First-principles data

formula & system & functional & remark & result \\
\hline
TaN(10-11) surface reaction Ta(NH$_3$)F$_4$* → Ta(NH$_2$)F$_4$* + H* (ε phase, N-terminated slab) & - & harmonic transition-state theory on r²SCAN+rVV10//rev-vdW-DF2 & the same calculation in rev-vdW-DF2 missed its lab check on barriers & decadic logarithm of the forward rate coefficient in s⁻¹ at 200 °C 0.6; decadic logarithm of the forward rate coefficient in s⁻¹ at 300 °C 2.6; decadic logarithm of the forward rate coefficient in s⁻¹ at 400 °C 4.0; lg(k$_{rev}$/s⁻¹) at 300 °C, site-normalised, unit coverages -7.3 \\
reaction Al(CH3CH(CH2)CH3)3* → Al(CH3CH(CH2)CH3)2* + CH3CH(CH2)CH3* on Al-terminated RuAl(100) & - & harmonic transition-state theory on r²SCAN+rVV10//rev-vdW-DF2 & the same calculation in rev-vdW-DF2 missed its lab check on barriers & decadic logarithm of the forward rate coefficient in s⁻¹ at 200 °C 4.7; decadic logarithm of the forward rate coefficient in s⁻¹ at 300 °C 6.3; decadic logarithm of the forward rate coefficient in s⁻¹ at 400 °C 7.4; lg(k$_{rev}$/s⁻¹) at 300 °C, site-normalised, unit coverages 5.8; log₁₀ of the surface reaction probability per collision from the gas phase at 300 °C 0.0 \\
the reaction SiF2I2* → SiFI2* + F* on Si-terminated tetragonal MoSi2(112) & - & harmonic transition-state theory on RPBE//rev-vdW-DF2 & the reactant is unbound in this method, so this means little & decadic logarithm of the forward rate coefficient in s⁻¹ at 200 °C 1.2; decadic logarithm of the forward rate coefficient in s⁻¹ at 300 °C 3.3; decadic logarithm of the forward rate coefficient in s⁻¹ at 400 °C 4.8 \\
reaction CO* → C* + O* on Al-terminated θ-CuAl2(001) precovered with 10.9 O per nm² & 1.46 nm² surface supercell & harmonic transition-state theory on RPBE//rev-vdW-DF2 & the surface itself rearranges; the layer rearranges into a higher form than its reference, and a lower one may exist; an adsorbed state may be short-lived; the layer has a lower arrangement that the search missed; the saddle has no imaginary mode on a rigid slab; may include a further rebuilding of the surface; the saddle is mainly another motion than the bond's breaking & decadic logarithm of the forward rate coefficient in s⁻¹ at 200 °C 6.2; decadic logarithm of the forward rate coefficient in s⁻¹ at 300 °C 7.3; decadic logarithm of the forward rate coefficient in s⁻¹ at 400 °C 8.1 \\
the reaction CH2NH2* → CHNH2* + H* on W(110) & - & harmonic transition-state theory on RPBE//rev-vdW-DF2 & - & decadic logarithm of the forward rate coefficient in s⁻¹ at 200 °C 8.1; decadic logarithm of the forward rate coefficient in s⁻¹ at 300 °C 9.0; decadic logarithm of the forward rate coefficient in s⁻¹ at 400 °C 9.6; lg(k$_{rev}$/s⁻¹) at 300 °C, site-normalised, unit coverages 4.6 \\
the reaction RhCl(CO)2* + O* → RhCl(CO)* + CO2* on Rh(211) & - & harmonic transition-state theory on rev-vdW-DF2 & this method missed its lab check on barriers; the saddle is only one stage's, and another may be higher; DFT didn't follow the whole path & log10 k$_{fwd}$ (s⁻¹ per site, unit coverages) at 200 °C 0.2; log10 k$_{fwd}$ (s⁻¹ per site, unit coverages) at 300 °C 2.4; log10 k$_{fwd}$ (s⁻¹ per site, unit coverages) at 400 °C 4.0; lg(k$_{rev}$/s⁻¹) at 300 °C, site-normalised, unit coverages 5.2 \\
the reaction Mo((CH3)3CN)N* → MoN* + (CH3)3CN* on Mo/N-terminated β-Mo2N(001) & - & harmonic transition-state theory on RPBE//rev-vdW-DF2 & the program warned about an electronic state & decadic logarithm of the forward rate coefficient in s⁻¹ at 200 °C -1.2; decadic logarithm of the forward rate coefficient in s⁻¹ at 300 °C 1.1; decadic logarithm of the forward rate coefficient in s⁻¹ at 400 °C 2.8 \\
the reaction CHC* → CH* + C* on Ru(0001) precovered with 3.9 N per nm² & 1.02 nm² cell & harmonic transition-state theory on RPBE//rev-vdW-DF2 & the layer rearranges into a higher form than its reference, and a lower one may exist; the search may have missed a lower arrangement of the layer & decadic logarithm of the forward rate coefficient in s⁻¹ at 200 °C 0.2; decadic logarithm of the forward rate coefficient in s⁻¹ at 300 °C 2.4; decadic logarithm of the forward rate coefficient in s⁻¹ at 400 °C 4.0; lg(k$_{rev}$/s⁻¹) at 300 °C, site-normalised, unit coverages 5.1 \\
surface dissociation step AlClI$_2$* + * → AlClI* + I* on Al/Sc-terminated Al$_3$Sc(111) & - & harmonic transition-state theory on r²SCAN+rVV10//rev-vdW-DF2 & the same calculation in rev-vdW-DF2 missed its lab check on barriers & decadic logarithm of the forward rate coefficient in s⁻¹ at 200 °C 11.9; decadic logarithm of the forward rate coefficient in s⁻¹ at 300 °C 12.1; decadic logarithm of the forward rate coefficient in s⁻¹ at 400 °C 12.2; lg(k$_{rev}$/s⁻¹) at 300 °C, site-normalised, unit coverages 10.3; log₁₀ of the surface reaction probability per collision from the gas phase at 300 °C 0.0 \\
reaction Mo((CH3)3CN)2(N(CH3)2)2* → Mo((CH3)3CN)2(CH3NCH2)(N(CH3)2)* + H* on Mo(110) precovered with 2.3 (CH3)3CN per nm² & 1.75 nm² surface supercell & harmonic transition-state theory on optB88-vdW//rev-vdW-DF2 & the same calculation in rev-vdW-DF2 missed its lab check on clean surfaces' barriers; may be too fast, as any rise to the separated fragments isn't counted & decadic logarithm of the forward rate coefficient in s⁻¹ at 200 °C 8.8; decadic logarithm of the forward rate coefficient in s⁻¹ at 300 °C 9.4; decadic logarithm of the forward rate coefficient in s⁻¹ at 400 °C 9.8; log10 of the unblocked reaction probability per gas-surface encounter at 300 °C (no blocking by the layer) -0.2 \\
the reaction cyclo[CH(O)CHCH2CH2CHCH]* → cyclo[CH(O)CHCH2CHCHCH]* + H* on Ir(211) & - & harmonic transition-state theory on r²SCAN+rVV10//rev-vdW-DF2 & the same calculation in rev-vdW-DF2 missed its lab check on barriers & decadic logarithm of the forward rate coefficient in s⁻¹ at 200 °C 12.5; decadic logarithm of the forward rate coefficient in s⁻¹ at 300 °C 12.5; decadic logarithm of the forward rate coefficient in s⁻¹ at 400 °C 12.6; lg(k$_{rev}$/s⁻¹) at 300 °C, site-normalised, unit coverages 3.7 \\
splitting of chemisorbed SiH$_3$Cl into adsorbed SiH$_2$Cl and a hydrogen adatom on Si-terminated Mo$_5$Si$_3$(110) & - & harmonic transition-state theory on RPBE//rev-vdW-DF2 & the barrier may be too low, as DFT didn't follow the whole path; it probably has a faster way to split & decadic logarithm of the forward rate coefficient in s⁻¹ at 200 °C 12.7; decadic logarithm of the forward rate coefficient in s⁻¹ at 300 °C 12.7; decadic logarithm of the forward rate coefficient in s⁻¹ at 400 °C 12.7; lg(k$_{rev}$/s⁻¹) at 300 °C, site-normalised, unit coverages 6.5; log₁₀ of the surface reaction probability per collision from the gas phase at 300 °C 0.0 \\
decomposition of surface-bound CH$_3$CH$_2$CH$_2$ to surface-bound CH$_3$CHCH$_2$ and hydrogen adatom on Ni(111) & - & harmonic transition-state theory on r²SCAN+rVV10//rev-vdW-DF2 & the same calculation in rev-vdW-DF2 missed its lab check on barriers & decadic logarithm of the forward rate coefficient in s⁻¹ at 200 °C 11.7; decadic logarithm of the forward rate coefficient in s⁻¹ at 300 °C 11.9; decadic logarithm of the forward rate coefficient in s⁻¹ at 400 °C 12.1; lg(k$_{rev}$/s⁻¹) at 300 °C, site-normalised, unit coverages 7.7 \\
reaction Mo((CH3)3CN)2* → Mo(CH3C(CH2)(CH3)N)((CH3)3CN)* + H* on Si-terminated Mo3Si(110) & - & harmonic transition-state theory on r²SCAN+rVV10//rev-vdW-DF2 & the same calculation in rev-vdW-DF2 missed its lab check on barriers & decadic logarithm of the forward rate coefficient in s⁻¹ at 200 °C 2.5; decadic logarithm of the forward rate coefficient in s⁻¹ at 300 °C 4.2; decadic logarithm of the forward rate coefficient in s⁻¹ at 400 °C 5.5; lg(k$_{rev}$/s⁻¹) at 300 °C, site-normalised, unit coverages 8.3 \\
decomposition of surface-bound CH$_3$CHCH$_2$ to surface-bound CH$_3$CHCH and hydrogen adatom on Cu(111) & - & harmonic transition-state theory on r²SCAN+rVV10//rev-vdW-DF2 & the same calculation in rev-vdW-DF2 missed its lab check on barriers & decadic logarithm of the forward rate coefficient in s⁻¹ at 200 °C 1.0; decadic logarithm of the forward rate coefficient in s⁻¹ at 300 °C 3.1; decadic logarithm of the forward rate coefficient in s⁻¹ at 400 °C 4.6; lg(k$_{rev}$/s⁻¹) at 300 °C, site-normalised, unit coverages 5.8; log₁₀ of the surface reaction probability per collision from the gas phase at 300 °C -7.7 \\
splitting of chemisorbed SiCl$_3$I into adsorbed SiCl$_2$I and a chlorine adatom on Si-terminated NbSi$_2$(10-12) & - & harmonic transition-state theory on optB88-vdW//rev-vdW-DF2 & the same calculation in rev-vdW-DF2 missed its lab check on barriers; further bonds break past the saddle & decadic logarithm of the forward rate coefficient in s⁻¹ at 200 °C 8.1; decadic logarithm of the forward rate coefficient in s⁻¹ at 300 °C 9.0; decadic logarithm of the forward rate coefficient in s⁻¹ at 400 °C 9.6; lg(k$_{rev}$/s⁻¹) at 300 °C, site-normalised, unit coverages -2.5; log₁₀ of the surface reaction probability per collision from the gas phase at 300 °C -2.6 \\
reaction Ru(acac)2* → Ru(CH3C(O)CC(CH3)O)(acac)* + H* on Ru/Si-terminated CsCl-type RuSi(110) & acac: acetylacetonate & harmonic transition-state theory on rev-vdW-DF2 & this method missed its lab check on barriers & decadic logarithm of the forward rate coefficient in s⁻¹ at 200 °C -7.2; decadic logarithm of the forward rate coefficient in s⁻¹ at 300 °C -3.7; decadic logarithm of the forward rate coefficient in s⁻¹ at 400 °C -1.2; lg(k$_{rev}$/s⁻¹) at 300 °C, site-normalised, unit coverages -2.1 \\
surface dissociation step CHNH* + * → CNH* + H* on Al/Co-terminated CoAl(110) & - & harmonic transition-state theory on optB88-vdW//rev-vdW-DF2 & the same calculation in rev-vdW-DF2 missed its lab check on barriers & decadic logarithm of the forward rate coefficient in s⁻¹ at 200 °C 3.6; decadic logarithm of the forward rate coefficient in s⁻¹ at 300 °C 5.3; decadic logarithm of the forward rate coefficient in s⁻¹ at 400 °C 6.5; lg(k$_{rev}$/s⁻¹) at 300 °C, site-normalised, unit coverages 3.3 \\
the reaction CH3CH(CH3)NCCHNC(CH3)CH3* → CH3CH(CH3)NCCHN* + CH3CCH3* on Co/Si-terminated CoSi(100) & - & harmonic transition-state theory on r²SCAN+rVV10//rev-vdW-DF2 & the same calculation in rev-vdW-DF2 missed its lab check on barriers; the slab's lower magnetic state isn't used & decadic logarithm of the forward rate coefficient in s⁻¹ at 200 °C -1.4; decadic logarithm of the forward rate coefficient in s⁻¹ at 300 °C 1.3; decadic logarithm of the forward rate coefficient in s⁻¹ at 400 °C 3.2; lg(k$_{rev}$/s⁻¹) at 300 °C, site-normalised, unit coverages 0.3; log₁₀ of the surface reaction probability per collision from the gas phase at 300 °C 0.0 \\
the reaction Ti(CH3CH(CH3)O)2* → Ti(CH3CH(CH3)O)(CH3C(CH3)O)* + H* on Al-terminated Al3Ti(110) & - & harmonic transition-state theory on optB88-vdW//rev-vdW-DF2 & the same calculation in rev-vdW-DF2 missed its lab check on barriers; the barrier may be too low, as DFT didn't follow the whole path & decadic logarithm of the forward rate coefficient in s⁻¹ at 200 °C 3.5; decadic logarithm of the forward rate coefficient in s⁻¹ at 300 °C 5.0; decadic logarithm of the forward rate coefficient in s⁻¹ at 400 °C 6.1 \\
decomposition of surface-bound CH$_3$CH$_2$CH$_2$CH to surface-bound CH$_3$CH$_2$CH$_2$C and hydrogen adatom on Co(0001) & - & harmonic transition-state theory on rev-vdW-DF2 & this method missed its lab check on barriers & decadic logarithm of the forward rate coefficient in s⁻¹ at 200 °C 12.9; decadic logarithm of the forward rate coefficient in s⁻¹ at 300 °C 13.0; decadic logarithm of the forward rate coefficient in s⁻¹ at 400 °C 13.0; lg(k$_{rev}$/s⁻¹) at 300 °C, site-normalised, unit coverages 7.4 \\
the reaction Ir(CH3C(CH2)CH3)F5* → IrF5* + CH3C(CH2)CH3* on Al/Ir-terminated IrAl(110) & - & harmonic transition-state theory on rev-vdW-DF2 & this method missed its lab check on barriers; the path may rise further; only an estimate, as no saddle converged & decadic logarithm of the forward rate coefficient in s⁻¹ at 200 °C 10.1; decadic logarithm of the forward rate coefficient in s⁻¹ at 300 °C 10.5; decadic logarithm of the forward rate coefficient in s⁻¹ at 400 °C 10.7; lg(k$_{rev}$/s⁻¹) at 300 °C, site-normalised, unit coverages 3.2 \\
the reaction SiFCH3* → SiCH3* + F* on Si-terminated C54-TiSi2(111) & - & harmonic transition-state theory on rev-vdW-DF2 & this method missed its lab check on barriers & decadic logarithm of the forward rate coefficient in s⁻¹ at 200 °C 4.8; decadic logarithm of the forward rate coefficient in s⁻¹ at 300 °C 6.2; decadic logarithm of the forward rate coefficient in s⁻¹ at 400 °C 7.2; lg(k$_{rev}$/s⁻¹) at 300 °C, site-normalised, unit coverages 8.3 \\
H loss from adsorbed SiH$_2$Cl$_2$ to give SiHCl$_2$* and H* on the Ni/Si termination of NiSi(111) in the presence of preadsorbed Si (2.6 atoms nm⁻²) & 1.16 nm² surface supercell & harmonic transition-state theory on rev-vdW-DF2 & this method missed its lab check on clean surfaces' barriers & decadic logarithm of the forward rate coefficient in s⁻¹ at 200 °C 8.7; decadic logarithm of the forward rate coefficient in s⁻¹ at 300 °C 9.2; decadic logarithm of the forward rate coefficient in s⁻¹ at 400 °C 9.5; lg(k$_{rev}$/s⁻¹) at 300 °C, site-normalised, unit coverages 3.8; log₁₀ of the surface reaction probability per collision from the gas phase at 300 °C -3.4 \\